Compound  Symmetry  Method  Result
Cs2PbIBrCl2  No. 107  r2SCAN+rVV10  n-type DOS effective mass 0.82 m0; effective density of states in the conduction band at 300 K 1.9e+19 cm^-3; energy separation between the two lowest conduction bands 0.00 eV; effective mass of holes 0.48 m0; hole density-of-states effective mass 1.2 m0; valence band effective density of states N_v at 300 K 3.4e+19 cm^-3
C26H36Cd2N2Se6  No. 2  r2SCAN+rVV10  n-type DOS effective mass 4.6 m0; effective density of states in the conduction band at 300 K 2.5e+20 cm^-3; energy separation between the two lowest conduction bands 0.05 eV; effective mass of holes 4.4 m0; hole density-of-states effective mass 6.8 m0; valence band effective density of states N_v at 300 K 4.5e+20 cm^-3
Na3Ac2NpTe6  No. 12  r2SCAN+rVV10  n-type DOS effective mass 1.2 m0; effective density of states in the conduction band at 300 K 3.4e+19 cm^-3; ΔE to next CB (same spin) 0.17 eV; effective mass of holes 2.9 m0; hole density-of-states effective mass 2.8 m0; valence band effective density of states N_v at 300 K 1.2e+20 cm^-3
CsLi2(OH)3  No. 11  DFT-r2SCAN  n-type DOS effective mass 0.52 m0; effective density of states in the conduction band at 300 K 9.3e+18 cm^-3; energy separation between the two lowest conduction bands 0.72 eV; effective mass of holes 6.7 m0; hole density-of-states effective mass 8.2 m0; valence band effective density of states N_v at 300 K 5.9e+20 cm^-3
Na5CuO4  P4/nmm  DFT-r2SCAN  n-type DOS effective mass 0.95 m0; effective density of states in the conduction band at 300 K 2.3e+19 cm^-3; energy separation between the two lowest conduction bands 0.86 eV; effective mass of holes 2.6 m0; hole density-of-states effective mass 2.8 m0; valence band effective density of states N_v at 300 K 1.2e+20 cm^-3
manganese hexafluorozirconate  No. 148  r2SCAN+U  n-type DOS effective mass 35 m0; effective density of states in the conduction band at 300 K 5.2e+21 cm^-3; ΔE to next CB (same spin) 0.00 eV; effective mass of holes 24 m0; hole density-of-states effective mass 23 m0; valence band effective density of states N_v at 300 K 2.7e+21 cm^-3
SrEuCl4  No. 123  r2SCAN+rVV10  n-type DOS effective mass 0.50 m0; effective density of states in the conduction band at 300 K 9e+18 cm^-3; ΔE to next CB (same spin) 0.07 eV; energy offset to the CBM of the other spin channel 0.38 eV; hole density-of-states effective mass 17 m0; valence band effective density of states N_v at 300 K 1.8e+21 cm^-3
Ra3Yb4O9  No. 155  DFT-r2SCAN  n-type DOS effective mass 16 m0; effective density of states in the conduction band at 300 K 1.6e+21 cm^-3; ΔE to next CB (same spin) 0.00 eV; energy offset to the CBM of the other spin channel 2.32 eV; effective mass of holes 3.6 m0; hole density-of-states effective mass 2.1 m0
BaCa2Ti2H14  I4/mmm  DFT-r2SCAN  n-type DOS effective mass 1.1 m0; effective density of states in the conduction band at 300 K 3e+19 cm^-3; energy separation between the two lowest conduction bands 1.26 eV; effective mass of holes 1.5 m0; hole density-of-states effective mass 3.3 m0; valence band effective density of states N_v at 300 K 1.5e+20 cm^-3
CeBr2Cl  No. 11  r2SCAN+U  n-type DOS effective mass 33 m0; effective density of states in the conduction band at 300 K 4.7e+21 cm^-3; ΔE to next CB (same spin) 0.00 eV; energy offset to the CBM of the other spin channel 0.89 eV; effective mass of holes 33 m0; hole density-of-states effective mass 18 m0
BaTiS4  No. 15  r2SCAN+rVV10  n-type DOS effective mass 6.1 m0; effective density of states in the conduction band at 300 K 3.8e+20 cm^-3; energy separation between the two lowest conduction bands 0.01 eV; effective mass of holes 1.3 m0; hole density-of-states effective mass 3.0 m0; valence band effective density of states N_v at 300 K 1.3e+20 cm^-3
Tl3Al2(PO4)3  Pnma  DFT-r2SCAN  n-type DOS effective mass 1.6 m0; effective density of states in the conduction band at 300 K 5.1e+19 cm^-3; energy separation between the two lowest conduction bands 0.00 eV; effective mass of holes 4.8 m0; hole density-of-states effective mass 9.0 m0; valence band effective density of states N_v at 300 K 6.8e+20 cm^-3